With r2SCAN, we obtain for a neutral vacancy on the Co sublattice in CoFe₇ [No. 71] (Co-rich) a formation energy of 2.55 eV.
Calculations on a (100) slab of CoFe₂Ge [No. 216] (top layer a half-occupied layer of FeGe, then FeCo) with r2SCAN yield an outer atoms move out from slab middle (Fe) of -0.12 Å and an outer atoms move out from slab middle (Ge) of -0.06 Å.